crystal; symmetry; case; theory; result
VTi3Si4; Pmmm; +1% biaxial strain in the (001) plane, other dimensions held; PBEsol; "average distance from each atom to its closest neighbor 2.567 Å; min. V–1NN distance 2.550 Å; longest V bond length in the first coordination shell 2.808 Å"
MgSn3O4; Cm; on the lattice of MgZn3O4; PBE; "average distance from each atom to its closest neighbor 1.985 Å; Sn-site bond length averaged over the 4 nearest neighbours 2.215 Å"
MoHfTe₄; #6; on the lattice of TiMoTe4; PBE+D3(BJ); "average distance from each atom to its closest neighbor 2.756 Å; Hf-site bond length averaged over the 8 nearest neighbours 2.885 Å"
ordered KTa₀.₅Nb₀.₅O₃; #6; -2.25% biaxial strain in the (001) plane, other dimensions held; PBEsol; "average distance from each atom to its closest neighbor 2.082 Å; min. K–1NN distance 2.721 Å; longest K bond length in the first coordination shell 2.872 Å"